* bismuth iron oxide (BiFeO₃) (P4mm), +1.6% biaxial strain parallel to (001): vdW-DF total magnetic moment per atom 0.0 μB/atom; vs lab value: BiFeO3 (perovskite): saturation moment per atom 0.01 μB (in a saturating field, 5 K, weak ferromagnetism of canted antiferromagnet, epitaxial film, SQUID magnetometry)